First-principles data

[GFN1-xTB (tight binding)] ordered In₀.₃₇₅Al₀.₆₂₅P in No. 8: volume = 23.2 Å³ per atom